[GGA-PBE] In2PSb (space group R3m, rhombohedral), (11-20)-oriented surface, 6.7 Å slab: VBM depth below vacuum = 4.86 eV
[MACE-MPA-0 (machine-learned potential)] δ′-dititanium nitride, O on the N site, 1-in-10 replacement: substitution energy E_sub = -1.28 eV
[PET-OMat-S (machine-learned potential)] TiZrN2 (space group Pm, monoclinic), Hf on the Ti site (site 1 of 3), 1-in-6 replacement: substitution energy E_sub = -0.22 eV
[GGA-PBEsol] 3R-CuYO2, Pb on the Cu site, 1-in-7 replacement: substitution energy E_sub = 1.05 eV
[DFT-LDA] WMoS2Se2 (space group Cm) (remark: doubtful: it includes the strain energy of another functional's geometry): ΔH_f = -0.88 eV atom⁻¹
[GGA-PBE] Al5Ga3As8 (space group Cm, monoclinic): effective mass of electrons = 0.07 m0
[PBE+D3(BJ)] WNbO4 (space group P-6m2, hexagonal), Bi on the W site, +1.5% biaxial strain in the (0001) plane, 1/4 doping (remark: doubtful): density of states within about 0.4 eV of the Fermi energy = 0.467 states/eV per atom
[GGA-PBE] Si2Se3S, sheet: ω_max(Γ) of the simulation cell = 512.4 cm^-1, mixing energy relative to isostructural SiS2 and SiSe2 sheets = 2.914 meV per atom
[GGA-PBEsol] AlGa2Sb3 (space group C2221, orthorhombic), (110)-oriented surface, 17.4 Å slab: VBM depth below vacuum = 4.66 eV
[PET-MAD-S 1.6 (machine-learned potential)] titanium phosphide (TiP) (space group P63/mmc, hexagonal), (11-20)-oriented surface, 3.5 Å slab: surface energy σ = 1.35 J m-2
[HSE] Al3P2As (space group Imm2, orthorhombic), (100)-oriented surface, 7.8 Å slab: VBM depth below vacuum = 6.15 eV
[PBE+D3(BJ)] TiMoS4 (space group Cm): computed VBM–CBM gap = 0.00 eV
[r2SCAN+rVV10] SnHfS3Se (space group P3m1, trigonal), neutral S vacancy (site 2 of 3), periodic cell with 24 atoms (remark: doubtful: the moment doesn't fit the electron count, so bands are partly filled on this k-mesh): net magnetic moment of the simulation cell (spin only) = 1.524 μ_B, highest spin magnetic moment among all atomic sites = 0.221 μ_B
[GGA-PBEsol] Zn2Hg2S3Se (space group P3m1, trigonal), Cl on the S site (next to 1 Hg and 3 Zn), 1-in-12 replacement: length of lattice vector a = 4.015 angstrom, unit-cell edge length c = 13.55 angstrom, ⟨d⟩ from the doped site to its 4 NNs = 2.834 angstrom, change in cell volume per atom = 2.707 %
[GGA-PBEsol] CuTi (space group P-6m2, hexagonal), (11-20)-oriented surface, 8.1 Å slab: computed VBM–CBM gap = 0.00 eV
[RPBE] MoW2Si6 (space group C2/m, monoclinic), (100)-oriented surface, 3.9 Å slab: vacuum work function = 4.55 eV
[HSE03] Cd3Se2Te (space group P3m1): computed widest gap in the density of states around E_F = 0.785 eV, computed gap between the highest occupied and lowest unoccupied levels = 0.785 eV
[GGA-PBE] NbTaLi2O6 (space group R3, rhombohedral): ω_max(Γ) of the simulation cell = 870.0 cm^-1, energy relative to the composition-weighted average of LiNbO3 and LiTaO3 in their R3c forms = 2.110 meV per atom
[PBE+D3(BJ)] AuLiI4 (space group P21/c, monoclinic), neutral antisite Li on the Au sublattice, 24-atom supercell, elemental reference states: formation energy = -1.45 eV
[PBE+D3(BJ)] SnSiO4 (space group Cmmm, orthorhombic), (010)-oriented surface, 12.9 Å slab: CBM depth below vacuum = 5.70 eV
[GGA-PBE] SnLa2 (space group P63/mmc, hexagonal): length of lattice vector a = 5.674 angstrom, unit-cell edge length c = 6.941 angstrom, theoretical density = 6.804 g/cm³, ⟨d_NN⟩ = 3.341 angstrom, mean La–neighbor distance (11 nearest neighbors) = 3.605 angstrom
[GGA-PBE] wurtzite indium phosphide (space group P63mc, hexagonal), (10-10)-oriented surface, 3.6 Å slab: VBM depth below vacuum = 5.20 eV [measured: InP (phase not stated): ionisation energy 5.69 eV (photothreshold)]
[GGA-PBEsol] TiGeO4 (space group Cmmm, orthorhombic), (010)-oriented surface, 9.6 Å slab: CBM depth below vacuum = 6.70 eV
[GGA-PBE] Cu3CdMg2O6 (space group Cm, monoclinic): ΔH_f = -1.21 eV atom⁻¹